Calculated properties

Ba2CrMn2P2O2 (I4/mmm) (start: r²SCAN) was studied in DFT (r2SCAN), where its band gap of the r2SCAN run from which G0W0 starts equals 0.85 eV.

Within derived from DFT (r2SCAN), RbZnAlF6 (Imma) is found to have a band gap of the r2SCAN run from which G0W0 starts of 5.63 eV.